Simulation summary

| formula | space group | case | method | volume [Å³ per atom] |
|---|---|---|---|---|
| monoclinic ordered Zr0.25Ti0.75O2 | Pm, #6 | uniaxially strained by +1.2% along [010] | SG4 | 12.2 |
| tetragonal Ag6SnSO8 | I4_1/amd, #141 | under biaxial strain of +2% in the (110) plane | GAM | 17.3 |